First-principles data

An O vacancy holding one H (charge 0; as H on metal; the missing O was bonded to 2 In and 1 Ga; nearest metals Ga at 2.1 Å, Ga at 2.3 Å, In at 2.5 Å, In at 2.7 Å and In at 3.4 Å) in amorphous InGaZnO4 was studied in LAK on r2SCAN geometries (remark: not checked against measurements; a learned potential made the glass; it may ionize in a larger cell; this form is never the stable one in HSE06), where its standard deviation of the whole ESR pattern from In, Ga and H hyperfine splittings equals 699.5 mT, its standard deviation of the whole ESR pattern from In, Ga and H hyperfine splittings (without the nucleus that adds most) equals 27.8 mT and its participation ratio of the spin (as a share of a cell of about 170 atoms) equals 0.032.